Simulation summary

According to PBEsol, ordered AgTe0.25S1.75 (space group P1, no. 1) (biaxially strained by +3.6% in the (001) plane, cell otherwise fixed) has a calculated band gap of 1.2 eV.
At the r2SCAN level, Sc2GaC (space group R3m) (on the lattice of Ti2GaC) shows a calculated band gap of 0.0 eV.
According to HSE06, ScKPo2 (space group P6_3/mmc, no. 194) has a calculated band gap of 1.4 eV.
According to HSE12, Cu3Au-type Ir3Sc has a calculated band gap of 0.0 eV.
According to rev-vdW-DF2, YInO2 (space group P6_3/mmc, no. 194) (in the unit cell of InBiO2) has a calculated band gap of 0.0 eV.
At the HSE06 level, BaBi2Al2O7 (space group R32) (+0.75% biaxial strain in the (0001) plane) shows a calculated band gap of 4.7 eV.
According to r2SCAN, SnSi6C (space group P3m1, no. 156) (P = 15 GPa) has a calculated band gap of 0.0 eV.
According to HSE06, SnCd2O4 (space group Pbam, no. 55) has a calculated band gap of 2.1 eV.